Calculated properties

At the r2SCAN level, Mg4Pt2Ag [I4/mmm] shows a relative mass loss Δm/m0 for the first Mg removal step of 2.0 %.
At the r2SCAN level, Mg₂Rh₃Si [R3̄m, #166] shows a relative mass loss Δm/m0 for the first Mg removal step of 8.6 %.